First-principles data

When oxygen vacancy occupied by two hydrogen atoms in low-density amorphous InGaZnO4 (4.75 g/cm³) (mean across sites) is calculated with r2SCAN (remark: a learned potential made the glass; not checked against measurements), the lowest single-hop barrier (charge 0, H moves among the metals) is 0.78 eV.

When Cl at an interstitial site in amorphous In-Zn oxide (In:Zn = 2:1 at. ratio) (mean across sites) is calculated with DD-PBE0 (remark: a learned potential made the glass; not checked against measurements; a lower hop is often missed; one hop doesn't show how mobile it is), the lowest single-hop barrier (charge -1, Cl moves to another place) is 1.38 eV.